When an ordered monolayer of the phosphonic acid C10H6F17O3P (R-PO(OH)2 → RPO3H* + H*, R = 1H,1H,2H,2H-perfluorodecyl, H* on a surface anion) on bare β-Ga2O3(010) is calculated with optB88-vdW on rev-vdW-DF2 geometries (remark: not checked against measurements; the uncoated surface has a lower, rebuilt form; a small difference, which magnifies errors; at one density or more, protons moved, so the layer isn't quite the equation's product; at one density or more, includes a rearrangement of the surface), the energy change per molecule added on taking the packing density from 1.46 to 2.91 per nm² (negative if energy is released) is -4.5 eV.
We ran r2SCAN on Ta_Ti in rutile (TiO2) (net charge +1 e) (remark: such values missed their lab check, which had only other elements) and found that its initial-state Ti 2p core-level shift (CLS) in binding energy vs. pristine bulk, mean over 2 atoms 3.0 Å from the defect centre is 0.01 eV and its ΔEB(Ti 2p) w.r.t. perfect bulk (initial-state approx., 1 atom, 4.6 Å from defect center) is -0.03 eV.
We ran harmonic transition-state theory on rev-vdW-DF2 on the reaction CCHCH2CHC* + O* → CCHCHCHC* + OH* on Pt(111) (remark: this method missed its lab check on barriers) and found that its log10 of the forward reaction rate per site in s⁻¹ at unit coverages and 200 °C is -1.2, its log10 of the forward reaction rate per site in s⁻¹ at unit coverages and 300 °C is 1.4, its log10 of the forward reaction rate per site in s⁻¹ at unit coverages and 400 °C is 3.2 and its log10 of the reverse rate coefficient in s⁻¹ per surface site at 300 °C, for unit coverages of the reacting species is 1.2.
When the ligand transfer F* + B(CH3)3 → CH3* + BF(CH3)2, which hands CH3 to a top Li atom (originally bonded to 5 F) on LiF (100) (simulation cell with a 1.18 nm² cross-section parallel to the surface) is calculated with r2SCAN+rVV10 (remark: not checked against measurements; the ligand ends on another atom), the reaction energy from the separated reactants to the separated products is 2.01 eV.
We ran G0W0@ωB97X-D3(BJ)//ωB97X-D3(BJ) on gaseous SiHFClI (name: chlorofluoroiodosilane) (remark: not checked against measurements) and found that its ionisation energy of occupied level 10, counted from the highest, degenerate levels grouped is 22.0 eV, its ionisation energy of occupied level 11, counted from the highest, degenerate levels grouped is 26.1 eV and its ionisation energy of occupied level 12, counted from the highest, degenerate levels grouped is 37.8 eV.
We ran ωB97X-D3(BJ) on the pre-reaction complex of the gas-phase protolysis MoF5 + CH3OH → Mo(CH3O)F4 + HF (S = 1/2) and found that its H-F internuclear distance for the bond formed in going from reactants to products is 2.56 Å and its Mayer bond order of the H–F bond formed in the reaction is 0.00.
We ran r2SCAN+rVV10//rev-vdW-DF2 on the sublimation 1/2 Hf2(thd)2(OiPr)6(s) → HfC20H40O5(g) (P-1 molecular solid, Z(prim) = 1, ordered approximant of a disordered structure) (remark: the same calculation in rev-vdW-DF2 missed its lab check on differences between like compounds) and found that its sublimation energy at 0 K without ZPE is 215.2 kJ/mol and its latent heat of sublimation at 298 K is 211.5 kJ/mol.
We ran HSE06 on the (Al_La–Y_La) defect complex in hexagonal La2O3 in P-3m1 (charge +1, spin 1/2, about C1 symmetry, nucleus: O with 1 Y at 2.30 Å, 3 La at 2.41 to 2.50 Å and 1 O at 2.47 Å, 2.47 Å from the atom with the most spin) (remark: a lower, rearranged state exists) and found that its isotropic part of the ¹⁷O hyperfine tensor is -35.7 MHz, its anisotropic part b of the ¹⁷O hyperfine interaction (A∥ = a_iso + 2b) is -33.4 MHz, its eQV_zz/h at the ¹⁷O nucleus is -3.51 MHz, its quadrupolar asymmetry parameter ηQ is 0.13, its Voronoi spin population of the atom is 0.203 electrons and its integrated s spin density inside the atomic PAW sphere is 0.006 electrons.
We ran r2SCAN on tetragonal NbAl3 in I4/mmm (D0₂₂, isotropic in-plane tension of (100), free to relax along the normal) (remark: past the first instability in r2SCAN) and found that its in-plane normal stress in the [010] direction at the highest stress (tensile positive, compressive negative) is 15.8 GPa, its tension-positive in-plane direct stress at right angles to [010] at the highest stress reached is 19.7 GPa, its minimum Nb–Al distance at maximum stress among atoms that are neighbors in the unstrained crystal is 2.77 Å, its maximum Nb–Al bond length at peak stress (bonds as defined in the unstrained crystal) is 3.24 Å, its minimum Al–Al distance at maximum stress among atoms that are neighbors in the unstrained crystal is 2.77 Å and its length of the longest original Al–Al bond at the stress maximum is 3.14 Å.
We ran rev-vdW-DF2//r2SCAN+rVV10 on acetic acid adsorbed on bare 4H-SiC(11-20) (coverage 0.93 per nm², reacted: split into C2H3O2 (on C and Si) and H (on C), 1 O-H bond opened) (remark: the same calculation in r2SCAN+rVV10 missed its lab check; other products may be lower) and found that its reactive adsorption energy relative to the gas-phase molecule (negative = exothermic) is -5.09 eV.
When the R3m phase of InGaZnO4 with germanium impurities occupying 4% of the zinc lattice sites (4.9×10²⁰ per cm³) (non-SOC calculation, crystal with distinct Ga and Zn layers, ordered array of charge-neutral dopants, undoped lattice constants from r2SCAN) is calculated with TASK on r2SCAN geometries (remark: the same calculation in HSE06 missed its lab check), the theoretical band gap change of the undoped host at the same electron concentration in a jellium background is -0.027 eV, the increase in the optical gap ΔEg,opt (undoped host, equal electron density in jellium) is 1.041 eV, the m*_opt (undoped host + jellium, same electron concentration) is 0.417 m_0 and the intraband plasma frequency of the pure host at equal electron doping with a homogeneous neutralizing background is 1.80 eV.
When a Ga atom (bonded to 4 O; to 5 O without the defect; 2.35 Å from the defect) at an O vacancy (charge 0; the missing O was bonded to 2 In and 2 Ga; nearest metals Ga at 1.7 Å, In at 2.3 Å, Ga at 2.4 Å, In at 2.5 Å and Ga at 3.5 Å) in amorphous indium gallium oxide with an atomic In:Ga ratio of 3:1 is calculated with HSE06 on r2SCAN geometries (remark: such values missed their lab check; a learned potential made the glass; the structure isn't a minimum in HSE06; it may ionize in a larger cell), the ⁷¹Ga C_Q is 16.6 MHz.
We ran HSE06 on r2SCAN geometries on an O atom (bonded to 1 In and 2 Ga; to 2 In and 2 Ga without the defect; 2.53 Å from the defect) at interstitial H (charge -1; as H on metal; nearest metals In at 1.8 Å, In at 1.9 Å, Ga at 2.9 Å, Ga at 3.0 Å and Ga at 3.1 Å) in non-crystalline In–Ga–Zn oxide with [In]:[Ga]:[Zn] = 3:2:1 (remark: such values missed their lab check; a learned potential made the glass; usually not the lowest form at this charge; includes a lasting rearrangement of the glass) and found that its C_Q(¹⁷O) is 4.62 MHz.
We ran r2SCAN on an O atom (neighbours Zn at 2.03 Å (which has 4 O), Zn at 2.03 Å (4 O), In at 2.14 Å (5 O), In at 2.19 Å (4 O); 3.0 Å from the defect) at an O vacancy holding one H (charge 0; as H on metal; the missing O was bonded to 3 In and 1 Zn; nearest metals Zn at 2.3 Å, In at 2.3 Å, In at 2.3 Å, In at 2.6 Å and In at 3.0 Å) in amorphous In-Ga-Zn oxide (In:Ga:Zn = 1:3:6) (remark: a learned potential made the glass; it may ionize in a larger cell; this form is never the stable one in HSE06) and found that its local s spin magnetization inside the PAW sphere is 0.018 electrons and its np↑ − np↓ within the atomic PAW sphere is 0.043 electrons.
We ran transition-state theory on HSE06//r2SCAN+rVV10 on an isolated Sb atom adsorbed on the basal plane of single-layer 1T-PtS2 (remark: the same calculation in r2SCAN+rVV10 missed its lab check on barriers; assumes that the spin changes freely along the path; functionals disagree on its spin; the prefactor is assumed, and may be tenfold off; only a scale, as the barrier is under 3 kT) and found that its Γ_hop per path in the easiest direction at 400 °C is 1.3e+12 s⁻¹.
When an O atom (bonded to 1 Si at 1.64 Å and 1 Sb at 2.02 Å with an angle of 144°; bonded to the added Sb; 0.3 Å into the amorphous HfO2 from the interface) at a Si dangling bond (backed by two Si and one O) with Sb in place of the Si (charge 0; 0.1 Å into the Si from the interface) in a stack of HfO2/Si(001) stack is calculated with HSE06 ΔSCF (remark: atoms' shifts narrowly missed their lab check; one small model of the interface), the O 1s core-level shift relative to the same atom in the defect-free structure is -0.79 eV.
When the second transition state in the aqueous cleavage of the Mo-O bond of MoO2(OH)-OMoO2OH (a cluster model of MoO3) by acetic acid (3 further explicit waters, etchant at 1 mol/L, a path on which the metal first binds the new group; at this point: Mo-O forms) is calculated with ωB97M-V/SMD//B3LYP-D4, the Wiberg index of the scissile Mo–O bond to the leaving group is 1.01 and the forming-bond Mo–O Wiberg index is 0.07.
When an O atom (neighbours Ga at 1.82 Å (which has 3 O), Zn at 1.92 Å (4 O), Zn at 1.96 Å (4 O); 3.38 Å from the defect) at an O vacancy holding one H (charge 0; as H on metal; the missing O was bonded to 1 Ga and 2 Zn; nearest metals Zn at 1.7 Å, Ga at 1.9 Å, Zn at 2.3 Å, Zn at 3.2 Å and Zn at 3.4 Å) in amorphous gallium zinc oxide with an atomic Ga:Zn ratio of 1:2 is calculated with HSE06 on r2SCAN geometries (remark: a learned potential made the glass; it may ionize in a larger cell; this form is never the stable one in HSE06), the local s spin magnetization inside the PAW sphere is 0.006 electrons and the np↑ − np↓ within the atomic PAW sphere is 0.062 electrons.
We ran LAK on r2SCAN geometries on a Zn atom (bonded to 4 O at 1.99 to 2.05 Å) in non-crystalline In–Ga–Zn oxide with [In]:[Ga]:[Zn] = 1:1:4 (quenched sample no. 6, free of defects) (remark: such values missed their lab check; a learned potential made the glass) and found that its C_Q (e²qQ/h) of ⁶⁷Zn is 35.3 MHz.
We ran BEEF-vdW on rev-vdW-DF2 geometries on an ordered monolayer of the thiol C11H24OS (R-SH → RS* + ½ H2, R = 11-hydroxyundecyl) on bare RuAl(110) surface (grafting density 3.19 molecules/nm², 2 per simulation cell) (remark: this kind of calculation missed its lab check; r2SCAN+rVV10's magnetism here may be an artefact; such changes were mostly too negative) and found that its ΔWF upon coating is -1.03 eV.
When polar orthorhombic (Pca21) ZrO2 ((011) film at +3% biaxial strain, uniform polarization reversal with oxygen crossing the cation planes, through Pbcm) is calculated with LDA (remark: the same calculation in r2SCAN+rVV10 missed its lab check; real films switch at far lower fields), the forward intrinsic coercive field (maximum-slope estimate from the switching path) is 13.5 MV/cm and the homogeneous-switching coercive field from the path's steepest slope, backward is 13.5 MV/cm.
When a surface O atom (bonded to 3 Ti, and to C of the adsorbate; 0.1 Å above the adsorbate-free surface's top heavy atom) beside intact adsorbed CF2 on O/TiN(111) (1 ML in bulk-continuation N sites, 1/3 of the O present as OH) (at a coverage of 1.08/nm²) is calculated with r2SCAN ΔSCF on r2SCAN+rVV10 geometries (remark: its lab check passed, but had no case like this; an idealized termination; at best metastable, as a reacted form is lower), the EB(O 1s) (EF = 0, calibrated to one experimental line) is 532.44 eV.
When the elementary step CH3CH(CH3)OH* → CH3CH(CH2)OH* + H* on F-covered Ru(0001) with 11.8 preadsorbed F atoms per nm² (1.02 nm² of surface per periodic cell) is calculated with harmonic transition-state theory on RPBE//rev-vdW-DF2 (remark: the barrier may be too high, as the path starts above the reactants' lowest state; may be too fast, as any rise to the separated fragments isn't counted), the base-10 logarithm of the forward reaction rate constant in s⁻¹ at 200 °C is -8.8, the base-10 logarithm of the forward reaction rate constant in s⁻¹ at 300 °C is -5.1 and the base-10 logarithm of the forward reaction rate constant in s⁻¹ at 400 °C is -2.5.
We ran DD-r2SCAN on Os_Cd in sphalerite-type CdTe (spin magnetic moments of 1 and 2 μB in charge states +1 and 0, respectively) (remark: the spin is unsure) and found that its total mass-weighted distortion ΔQ (+1/0) is 8.29 amu^½ Å and its largest atomic displacement between the +1 and 0 charge states is 0.23 Å.
We ran r2SCAN+rVV10 on a Janus monolayer of SnS-type PbGeS2 with the GeS half above and the PbS half below (coherent reversal path at constant lattice) (remark: not checked against measurements) and found that its polarisation switching barrier is 208.98 meV per 4-atom cell.
We ran ωB97M-V//ωB97X-D3(BJ) on the gas-phase ligand exchange Rh(hfac)(CO)2 + SiH2Cl2 → RhCl(CO)2 + SiH2ClOC(CF3)(CHC(CF3)(O)) (hfac: hexafluoroacetylacetonate) and found that its Eckart tunnelling factor κ at 100 °C for the highest TS is 1, its Eckart tunnelling factor κ at 200 °C for the highest TS is 1, its Eckart tunnelling factor κ at 300 °C for the highest TS is 1 and its Eckart tunnelling factor κ at 400 °C for the highest TS is 1.
When one N2 molecule in glassy SiO_x at x = 1.75 (Si40O70 structural model) (at one cell's bottleneck, in a ring of 7 Si and 6 O atoms, centred 2.13 Å from the nearest atom of the undisturbed glass, closest contact N to O 2.56 Å) is calculated with PBE0-D3(BJ) on r2SCAN+rVV10 geometries (remark: not checked against measurements; the glass is a bond-switching model), the permeation barrier (highest point on the lowest-barrier path through the glass, relative to the free gas) is 1.19 eV and the diffusion barrier (highest point on the lowest-barrier path through the glass, relative to the lowest-energy site) is 1.49 eV.
We ran r2SCAN+rVV10 on a single Ti atom on a free-standing 1H-MoS2 sheet one layer thick, with one S vacancy on its upper face, stretched 4% biaxially (as adsorbed, incident from above, supercell with 80 atoms in the sheet) and found that its HOMO energy referenced to vacuum at the atom-bearing face is -5.60 eV and its lowest unoccupied eigenvalue aligned to the electrostatic vacuum potential on the atom's side is -4.75 eV.
We ran optB88-vdW//rev-vdW-DF2 on HN(CH3)2 adsorbed on Al-terminated γ-TiAl(110) precovered with 17.5 Al per nm² (1.37 nm² of surface per periodic cell) (remark: the same calculation in rev-vdW-DF2 missed its lab check on clean surfaces) and found that its energy of adsorption (negative = exothermic) is -1.14 eV and its change in adsorbate binding energy from the clean surface (positive = weakened, negative = strengthened) is 0.05 eV.
We ran r2SCAN on Fe at the coincidence interface of Mo(001) with TiN(001) (substituting for Mo 3.1 Å from the interface plane, one solute atom per 0.79 nm², matched at 8:9 surface cells, rotated by 45°, TiN strained by -0.7% and -0.7%) (remark: not checked against measurements; an idealized interface, with no sites tried inside the TiN) and found that its segregation energy relative to a substitutional site in bulk Mo (negative = favorable segregation) is -0.40 eV.
We ran PBEsol + Landauer transport on B impurity at the Σ27 (115)/[1-10] symmetric tilt grain boundary in fcc Cu (interstitially segregated, 1.0 solute atoms per square nanometre) (remark: the same calculation in r2SCAN missed its lab check on pure metals' clean boundaries; may depend on the cell's size; may not be converged; the boundary changed form in its last relaxation) and found that its increase in resistance-area product over the clean boundary is 0.063 fΩ m², its specific resistance is 0.185 fΩ m², its R̄ is 17.3 % and its Landauer–Büttiker conductance per unit area is 0.9361 ×10¹⁵ S/m².
We ran LAK on r2SCAN geometries on an O atom (bonded to 2 Ga and 1 Zn; 3.34 Å from the defect) at interstitial H (charge -1; as a hydroxyl; nearest metals Zn at 2.5 Å, Ga at 2.5 Å, Ga at 2.6 Å, Zn at 2.9 Å and Ga at 3.1 Å) in non-crystalline In–Ga–Zn oxide with [In]:[Ga]:[Zn] = 1:2:1 (remark: such values missed their lab check; a learned potential made the glass; it may ionize in a larger cell; metals trap two of the electrons, and in HSE06 such forms are almost never as stable as charge +1; includes a lasting rearrangement of the glass) and found that its C_Q(¹⁷O) is 4.55 MHz.